amorphous SiO2 surface with an OH density of 4.1 nm⁻², tetrakis(tert-butoxo)hafnium adsorbed on a full inhibitor layer of trimethoxy(propyl)silane (bound by Si(nPr)(OMe)3 + H* → SiC5H13O2* + CH4O; 2.8 per nm²), slab cell with a surface area of 1.45 nm²; transition-state theory on rev-vdW-DF2//r2SCAN+rVV10 (remark: not checked against measurements; one patch of a glass that a learned potential made; the slab has a lower form; with estimated vibrations); log10(k_des/s⁻¹) for molecular desorption at 150 °C 12.8